First-principles data

crystal & system & method & remark & result \\
\hline
hydroxylated α-Al2O3(0001), with 15.3 bridging OH per nm² & surface O atom (bonded to H and 2 Al, and to Zr of the adsorbate; donating 2 H bonds to O; level with the adsorbate-free surface's top heavy atom; one of 3 alike) beside intact adsorbed ZrF4, coverage 0.73 per nm² & r2SCAN+rVV10 & - & bond length O-H 0.98 Å; shortest bond length O-Al 1.85 Å; longest bond length O-Al 1.98 Å; bond length O-Zr (to the adsorbate) 2.38 Å; shortest hydrogen-bond length from H to its acceptor (donated to O) 2.03 Å \\
HfO$_{2}$($\bar{1}$11) (monoclinic, hydroxylated, 2.3 terminal OH nm⁻² + 2.3 bridging OH nm⁻²) & surface O atom (bonded to 2 H and Hf; donating an H bond to Cl; 0.2 Å above the adsorbate-free surface's top heavy atom) beside intact adsorbed TiCl4, adsorbate coverage of 0.76 per nm² & r2SCAN+rVV10 & a bond of the surface opens & bond length O-H 0.97 Å; bond length O-Hf 2.27 Å; hydrogen-bond length from H to its acceptor (donated to Cl) 2.49 Å \\
dried amorphous SiO2, with strained, exposed Si and 1.4 free OH per nm² & O atom (in C4H10O3P; bonded to H and P) of reacted BuPO3H2 (split into C4H10O3P (on Si) and H (on O)), coverage 0.69 per nm² & r2SCAN+rVV10 & one small patch, and a learned potential made the glass; the surface is metastable, as it has a lower form; other products may be lower & bond length O-H 0.97 Å; bond length O-P 1.59 Å; height above the adsorbate-free surface's top heavy atom 1.6 Å \\
Mo(110)-(2×1) with 0.5 ML of O in threefold hollow sites & surface O atom (bonded to H and 2 Mo; donating an H bond to O; 0.5 Å above the adsorbate-free surface's top heavy atom) beside reacted HCOOH (split into CHO2 (on Mo) and H (on O)), adsorbate coverage of 0.89 per nm² & r2SCAN+rVV10 & other products may be lower & bond length O-H 0.97 Å; shortest bond length O-Mo 2.09 Å; longest bond length O-Mo 2.11 Å; hydrogen-bond length from H to its acceptor (donated to O) 2.02 Å \\